Simulation summary

When the elementary step N₂H₄* ⟶ NH₂NH* + H* on a Rh(211) surface precovered with hexafluoroacetylacetonate at 1.7 nm⁻² (1.78 nm² cell, hfac: hexafluoroacetylacetonate) is calculated with RPBE//rev-vdW-DF2 (remark: not checked against measurements; the layer rearranges into a higher form than its reference, and a lower one may exist; the layer has a lower arrangement that the search missed; the search may have missed a lower arrangement of the layer), the ΔE_rxn (species adsorbed separately) is 0.16 eV.

When the reaction CHCHCH* → CHCHC* + H* on Al/Cu-terminated θ-CuAl2(101) is calculated with r2SCAN+rVV10//rev-vdW-DF2 (remark: not checked against measurements; the surface itself rearranges), the ΔE_rxn (species adsorbed separately) is 0.05 eV.

When the reaction Al(C₂H₅)₃I* → Al(C₂H₅)₃* + I* on Al-terminated D023-ZrAl₃(110) is calculated with rev-vdW-DF2 (remark: this method puts whole depositions too far uphill), the ΔE_rxn (species adsorbed separately) is -0.55 eV.

We ran RPBE//rev-vdW-DF2 on the decomposition of surface-bound CF₂ to surface-bound CF and fluorine adatom on Pt(111) (remark: not checked against measurements) and found that its ΔE_rxn (species adsorbed separately) is 0.04 eV.

When the reaction O-Hf(NMe2)3* + O3 → O-Hf(NMe2)2(NMeCH2-OOOH)* (oxidant's insertion; following O-H* + Hf(NMe2)4 → O-Hf(NMe2)3* + HNMe2; the grafted Hf is bonded to two O of the surface) on hydroxylated (1̄11) surface of monoclinic HfO₂, bearing 2.3 terminal and 2.3 bridging OH groups per square nanometre (in-plane supercell area 1.31 nm²) is calculated with RPBE//r2SCAN+rVV10 (remark: not checked against measurements), the reaction energy at the most stable site found, from separated reactants to product is -1.59 eV.

When the reaction AlCl3(g) → AlCl2* + Cl* (dissociative adsorption; AlCl2 goes to the C atom and Cl to the Si atom) at two bonded surface atoms (bare Si and bare C) on (112̄0) surface of 4H-SiC with H adsorbed on the remaining sites (A_cell = 1.07 nm²) is calculated with RPBE//r2SCAN+rVV10 (remark: not checked against measurements), the ΔE_rxn (separated reactants → product) is -1.60 eV.

When the ligand transfer F* + Al(C2H5)3 → C2H5* + AlF(C2H5)2, which hands C2H5 to a top In atom (originally bonded to 3 O and 3 F) on fluorinated (111) surface of cubic bixbyite In₂O₃, 3.4 F atoms/nm² (1.78 nm² slab cell) is calculated with RPBE//r2SCAN+rVV10 (remark: not checked against measurements), the overall reaction energy, separated reactants to separated products is 0.10 eV, the final-state energy before desorption, relative to the separated reactants is -0.44 eV and the energy change on desorption of the gaseous product is 0.54 eV.

When the reaction COH* → CO* + H* on Al-terminated Ni2Al3(10-11) is calculated with RPBE//rev-vdW-DF2 (remark: not checked against measurements), the ΔE_rxn (species adsorbed separately) is -0.43 eV.

We ran RPBE//rev-vdW-DF2 on the reaction NH₃* + Br* → NH₂* + HBr* on Mo/Si-terminated tetragonal MoSi₂(110) (remark: not checked against measurements) and found that its ΔE_rxn (species adsorbed separately) is 1.45 eV.

When the ligand transfer F* + SnCl2 → Cl* + SnFCl, which hands Cl to a top Li atom (originally bonded to 5 F) on (100) LiF surface (1.18 nm² slab cell) is calculated with r2SCAN+rVV10 (remark: not checked against measurements; the product has a lower form), the overall reaction energy, separated reactants to separated products is 2.23 eV.

When the reaction La-O + HBr → La-Br + H-O of one molecule with one La-O bond in amorphous La2O3 (at one 2.36 Å bond picked for a low product, with the attacked La bonded to 6 O, and the leaving O to 3 La at angles of 105° and 114° to the bond) is calculated with r2SCAN+rVV10 (remark: this method missed its lab check on reaction energies; a learned potential made the glass; other bonds change too; the search is unsure in glasses with a metal; the molecule falls apart with no barrier; the attacked bond doesn't fully break), the ΔE_rxn (vs. free molecule + empty glass, negative = favourable) is -2.87 eV.

We ran optB88-vdW//rev-vdW-DF2 on the reaction HfF4* + Si* → HfF3* + SiF* on Si-terminated HfSi(210) (axes b < c < a) (remark: this method puts whole depositions too far uphill) and found that its ΔE_rxn (species adsorbed separately) is 1.01 eV.

When the elementary step AlFI₂* + * → AlI₂* + F* on NiAl(100) with Al termination is calculated with rev-vdW-DF2 (remark: this method puts whole depositions too far uphill; an adsorbate has partly split), the ΔE_rxn (species adsorbed separately) is -0.04 eV.

When the reaction Ru(PF3)* → Ru* + PF3* on Ru(0001) precovered with 5.9 CO per nm² (slab cell with a surface area of 1.02 nm²) is calculated with r2SCAN+rVV10//rev-vdW-DF2 (remark: this method puts whole depositions too far uphill; a bond is so stretched that an adsorbate may be little more than its pieces; a ligand is bound by another atom than usual), the ΔE_rxn (species adsorbed separately) is -0.07 eV.

When Mo(NH₂)Cl₅* + H* → Mo(NH₂)Cl₄* + HCl* on the Mo/N-terminated β-Mo₂N(001) surface is calculated with r2SCAN+rVV10//rev-vdW-DF2 (remark: this method puts whole depositions too far uphill; may include the slab's own magnetism), the ΔE_rxn (species adsorbed separately) is -0.99 eV.

We ran optB88-vdW//rev-vdW-DF2 on the decomposition of SiHCl₃* to SiHCl₂* + Cl* over silicon-terminated TaSi₂(101̄2) with preadsorbed bromine (7.9 atoms/nm²) (slab cell with a surface area of 1.53 nm²) (remark: not checked against measurements; the surface itself rearranges; the layer rearranges into a lower form than its reference; the layer rearranges into a higher form than its reference, and a lower one may exist; the layer has a lower arrangement that the search missed; may include a further rebuilding of the surface) and found that its ΔE_rxn (species adsorbed separately) is 1.09 eV.